1. CoCr$_{2}$Se$_{4}$ (cobalt chromium selenide) [C2/m], under biaxial strain of +3% in the (001) plane: DFT (PBEsol) maximum first-shell Se–neighbour separation r$_{max}$ 2.576 angstrom, strain perpendicular to the (001) plane -2.305 %
2. Mg$_{2}$Pb$_{3}$S$_{3}$Se$_{2}$ [Imm2], P = 6 GPa: HSE06 hybrid DFT maximum first-shell Se–neighbour separation r$_{max}$ 2.912 angstrom, volume change -8.482 %
3. Hg$_{5}$ZnS$_{4}$TeSe [Pm], P = 0.5 GPa: r2SCAN meta-GGA maximum first-shell Se–neighbour separation r$_{max}$ 2.683 angstrom, volume change -0.886 %
4. ZrSeTe [I2$_{1}$2$_{1}$2$_{1}$], ε_[010] = +0.5%, uniaxial: HSE06 hybrid DFT maximum first-shell Se–neighbour separation r$_{max}$ 2.530 angstrom, mean lateral strain ε$_{lat}$ -0.100 %
5. Mo$_{3}$S$_{2}$Se$_{4}$ [Cm], under biaxial strain of +0.75% in the (001) plane: r2SCAN+D3(BJ) maximum first-shell Se–neighbour separation r$_{max}$ 2.532 angstrom, strain perpendicular to the (001) plane -0.233 %
6. Hf2SSeTe2 [Pmm2], pressure: 0.5 GPa: r2SCAN meta-GGA maximum first-shell Se–neighbour separation r$_{max}$ 2.793 angstrom, volume change -1.270 %
7. orthorhombic GeSe, ε_[010] = +1.5%, uniaxial: r2SCAN+rVV10 maximum first-shell Se–neighbour separation r$_{max}$ 2.575 angstrom, mean lateral strain ε$_{lat}$ -0.693 %
8. Zn3SSeTe [Imm2], +1.5% uniaxial strain along [010]: r2SCAN meta-GGA maximum first-shell Se–neighbour separation r$_{max}$ 2.473 angstrom, mean lateral strain ε$_{lat}$ -0.435 %
9. beta-SnSe, under biaxial strain of -3% in the (001) plane: r2SCAN+rVV10 maximum first-shell Se–neighbour separation r$_{max}$ 2.991 angstrom, strain perpendicular to the (001) plane 2.071 %
10. Ag$_{2}$CdSiSe$_{2}$Te$_{2}$ [Fmm2]: HSE06 hybrid DFT maximum first-shell Se–neighbour separation r$_{max}$ 2.766 angstrom
11. Nb$_{2}$SeS [Cm], under biaxial strain of -1% in the (001) plane: r2SCAN meta-GGA maximum first-shell Se–neighbour separation r$_{max}$ 2.694 angstrom, strain perpendicular to the (001) plane 0.825 %
12. ZrTi2Se6 [C2/m], +2% biaxial strain in the (001) plane: r2SCAN+D3(BJ) maximum first-shell Se–neighbour separation r$_{max}$ 2.673 angstrom, strain perpendicular to the (001) plane -1.919 %